At the r2SCAN+rVV10 level, PrPdSb2 in P4/nmm shows a states at the Fermi level of 0.62 per eV per atom.

According to r2SCAN+U, Ag2NiF5 in Pbam has a states at the Fermi level of 0.17 per eV per atom.